| crystal | symmetry | case | theory | remark | CQ(¹⁷O) [MHz] | net spin within the atom's Voronoi cell [electrons] |
|---|---|---|---|---|---|---|
| HfO2 | Pca2_1 | substitutional C on the O site adjacent to substitutional C on the O site, charge +1, spin 1/2, on the O site with 4 Hf at a mean 2.18 Å and the O site with 4 Hf at a mean 2.18 Å, about C1 symmetry, nucleus: O with 3 Hf at 2.05 to 2.12 Å, 2.7 Å from the atom with the most spin | r²SCAN on HSE06 geometries | the electron may be partly the host's own | 1.32 | 0.029 |
| quartz-type GeO2 | - | substitutional Al on the Ge site adjacent to substitutional N on the O site, charge 0, spin 1, about C1 symmetry, nucleus: O with 2 Ge at 1.74 Å, 3.05 Å from the atom with the most spin | r²SCAN on HSE06 geometries | - | -7.29 | 0.013 |